[DFT-PBEsol] Nb2PtGa3 (P63/mmc): formation energy = -0.54 eV/atom
[DFT-r2SCAN] Zn2CuPdBa4 (P-6m2, #187), Mg_Zn (next to 3 Pd), 1 in 8: substitution energy = 0.47 eV
[DFT-r2SCAN] VLuO4 (C2/c, #15), Pd_Lu, 1 in 4: net spin moment of the cell = 1 μB, largest spin moment on one atom = 0.585 μB
[DFT-HSE06] TlV5 (Cmmm, #65): volume = 14.5 Å³/atom
[DFT-PBEsol] In2Ti3Se6 (C2/m, #12), W_Ti (site 2 of 2), 1 in 9: density of states within about 0.4 eV of the Fermi level = 0.461 states/eV per atom
[DFT-HSE06] TaO (Pm-3m, #221), Mo_Ta, 1 in 12: substitution energy = 1.12 eV
[DFT-PBEsol] Co4Ca3Si4 (I-42m, #121), Sb_Si, 1 in 12: density of states within about 0.4 eV of the Fermi level = 0.532 states/eV per atom
[DFT-PBEsol] K2LiNiF6 (#225), Rb dopant on a K site, 1 in every 6 substituted: substitution energy = 0.18 eV